First-principles data

r2SCAN with HSE06's shift run on amorphous As40Ge15Te45 (remark: a learned potential made the glass) finished: RI at 1550 nm = 4.249
r2SCAN with HSE06's shift run on amorphous Ge44Te45Se11 (remark: a learned potential made the glass; this method failed a lab check: Tauc gap, between like materials) finished: calculated band gap energy by the Tauc method = 0.419 eV
DFT (r2SCAN) run on glassy tin indium gallium oxide (In/(Sn+In+Ga) = 0.37, Ga/(Sn+In+Ga) = 0.13) (remark: a learned potential made the glass) finished: total dielectric constant (electronic + ionic) = 14.8
DFT (r2SCAN) run on glassy indium tin zinc oxide (Sn/(In+Sn+Zn) = 0.24, Zn/(In+Sn+Zn) = 0.11) (remark: a learned potential made the glass) finished: total dielectric constant (electronic + ionic) = 16.9